DFT results

decomposition step of surface-bound cyclic C(CH3)CH2CH2CH2CH to cyclic C(CH3)CH2CH2CHCH plus adsorbed H on Ir(100) / rev-vdW-DF2 (remark: not checked against measurements) / reaction energy E_rxn, non-interacting separate adsorbates -0.49 eV
surface reaction H2O2(ads) → 2 OH(ads) on Rh(111) with 1.9 preadsorbed Cp ligands per nm², 1.57 nm² cell / optB88-vdW//rev-vdW-DF2 (remark: not checked against measurements) / reaction energy E_rxn, non-interacting separate adsorbates -2.78 eV
amorphous SiO2 surface bearing 4.1 OH groups per nm², reaction O-H* + O-Fe(C5H5)* → (O)2Fe* + CpH (later ligand exchange; following O-H* + FeCp2 → O-Fe(C5H5)* + CpH; the grafted Fe is bonded to one O and one OH of the surface), 1.45 nm² cell / r2SCAN+rVV10 (remark: not checked against measurements; one patch of a glass that a learned potential made) / ΔE_rxn (separated products, best site found) 1.30 eV
HfHNF(a) → HfNF(a) + H(a) on HfN(100)-Hf/N / rev-vdW-DF2 (remark: this method puts whole depositions too far uphill) / reaction energy E_rxn, non-interacting separate adsorbates 0.63 eV
the reaction SiH2I2* → SiH2I* + I* on Si-terminated CoSi2(111) precovered with 3.6 CO per nm², 1.12 nm² cell / optB88-vdW//rev-vdW-DF2 (remark: not checked against measurements) / reaction energy E_rxn, non-interacting separate adsorbates -0.51 eV
the reaction Ni(dmap)2* → Ni(CH3N(CH3)CH2C(CH3)O)(dmap)* + H* on Al-terminated NiAl(100), dmap: 1-dimethylamino-2-propoxide / r2SCAN+rVV10//rev-vdW-DF2 (remark: this method puts whole depositions too far uphill; a bond is so stretched that an adsorbate may be little more than its pieces; close to its periodic image, so may depend on the cell's size) / reaction energy E_rxn, non-interacting separate adsorbates 0.02 eV
a-SiBCN containing 8 at.% H (Si28B24N54C8H10 cell), reaction B-N + CH3OH → B-OCH3 + H-N of one molecule with one B-N bond, lowest found in a search over such bonds / r2SCAN on r2SCAN+rVV10 geometries (remark: the same calculation in r2SCAN+rVV10 missed its lab check on reaction energies; the glass is a bond-switching model; this glass's gap and easiest reactions may be those of defects; the attacked bond doesn't fully break) / ΔE_rxn (vs. free molecule + empty glass, negative = favourable) -2.12 eV
SnO2 in the amorphous state, reaction Sn-O + H2O → Sn-OH + H-O of one molecule with one Sn-O bond, at one 2.22 Å bond picked as typical, with the attacked Sn bonded to 7 O, and the leaving O to 3 Sn at angles of 113° and 139° to the bond / r2SCAN+rVV10 (remark: this method missed its lab check on reaction energies; a learned potential made the glass; other bonds change too; the search is unsure in glasses with a metal; the attacked bond doesn't fully break) / ΔE_rxn (vs. free molecule + empty glass, negative = favourable) 0.70 eV
PH* dissociation to H* and P* on the Al-terminated Ni2Al3(10-11) surface / RPBE//rev-vdW-DF2 (remark: not checked against measurements) / reaction energy E_rxn, non-interacting separate adsorbates -0.98 eV
the reaction SiClI* → SiCl* + I* on Si-terminated HfSi(210) (axes b < c < a) / optB88-vdW//rev-vdW-DF2 (remark: not checked against measurements) / reaction energy E_rxn, non-interacting separate adsorbates -0.19 eV
reaction Pt(CH3)2(cod)* + O* → Pt(CH3)2* + cyclo[CH(O)CH2CH2CHCHCH2CH2CH]* on Pt(111), cod: 1,5-cyclooctadiene / rev-vdW-DF2 (remark: this method puts whole depositions too far uphill) / reaction energy E_rxn, non-interacting separate adsorbates -0.25 eV
decomposition of surface-bound ZrF2 to surface-bound ZrF and F on Si-terminated ZrSi2(021) (c < a < b) / rev-vdW-DF2 (remark: this method puts whole depositions too far uphill) / reaction energy E_rxn, non-interacting separate adsorbates 0.24 eV
surface reaction SiCl4_ad → SiCl3_ad + Cl_ad on Si-terminated NiSi2(111) in the presence of 15.6 coadsorbed Ni per nm², 1.15 nm² cell / optB88-vdW//rev-vdW-DF2 (remark: not checked against measurements) / reaction energy E_rxn, non-interacting separate adsorbates -1.02 eV
CH3OH(a) → CH2OH(a) + H(a) on Ti5Si3(0001)-Si/Ti / rev-vdW-DF2 (remark: not checked against measurements; the program warned about an electronic state) / reaction energy E_rxn, non-interacting separate adsorbates -1.76 eV
hydroxylated hexagonal La2O3(0001) surface with 10.0 OH/nm², reaction O-H* + InMe3 → O-InMe2* + CH4 (first ligand exchange), 1.20 nm² cell / r2SCAN+rVV10 (remark: not checked against measurements; other bonds change too) / overall reaction energy, from separated reactants to separated products -1.97 eV / E_rxn with the gaseous product still adsorbed, relative to the separated reactants -2.19 eV / desorption energy of the gaseous product 0.22 eV
Ge(100)-(2×1), with one H on each dimer atom, etch step (*Ge)2(*GeH)GeH + H(g) → (*Ge)(*GeH)GeH2 + *Ge• (H• breaking the Ge-Ge back bond), 1.28 nm² cell / RPBE//r2SCAN+rVV10 (remark: not checked against measurements) / reaction energy from the separated reactants to the product -0.96 eV
hydrogen-terminated silicon (110) with one Si-H bond per top-layer atom, etch step (*Si)(*SiH)2SiCl + Cl2(g) → (*SiH)2SiCl2 + *SiCl (Cl2 breaking the Si-Si back bond), 1.25 nm² cell / RPBE//r2SCAN+rVV10 (remark: not checked against measurements) / reaction energy from separated reactants to product -1.63 eV
elementary step HCOOH* → HCOO* + H* on the Ru(0001) surface precovered by 1.3 chd nm⁻², 1.59 nm² cell, chd: 1,3-cyclohexadiene / optB88-vdW//rev-vdW-DF2 (remark: not checked against measurements; the search may have missed a lower arrangement of the layer) / reaction energy E_rxn, non-interacting separate adsorbates -1.14 eV
NiF2 (110), ligand transfer F* + AlCl(CH3)2 → Cl* + AlF(CH3)2, which hands Cl to a top Ni atom (originally bonded to 5 F), 1.20 nm² cell / rev-vdW-DF2//r2SCAN+rVV10 (remark: not checked against measurements; the ligand ends on another atom) / net reaction energy including product desorption, relative to the separated reactants -0.70 eV
the reaction SiClI3* → SiI3* + Cl* on Mo/Si-terminated tetragonal MoSi2(110) / optB88-vdW//rev-vdW-DF2 (remark: not checked against measurements) / reaction energy E_rxn, non-interacting separate adsorbates -0.49 eV
the reaction CH3OH* → CH3O* + H* on Mo(321) precovered with 6.3 I per nm², 1.11 nm² cell / RPBE//rev-vdW-DF2 (remark: not checked against measurements) / reaction energy E_rxn, non-interacting separate adsorbates -0.99 eV
the reaction Al(CH3)F2* → Al(CH3)F* + F* on Al-terminated D023-ZrAl3(110) / RPBE//rev-vdW-DF2 (remark: this method puts whole depositions too far uphill) / reaction energy E_rxn, non-interacting separate adsorbates 0.21 eV
reaction Si(CH3)(N(C(CH3)(NCH(CH3)2))(CH(CH3)2))* → SiN(C(CH3)(NCH(CH3)2))(CH(CH3)2)* + CH3* on Co(0001) / optB88-vdW//rev-vdW-DF2 (remark: not checked against measurements) / reaction energy E_rxn, non-interacting separate adsorbates 0.30 eV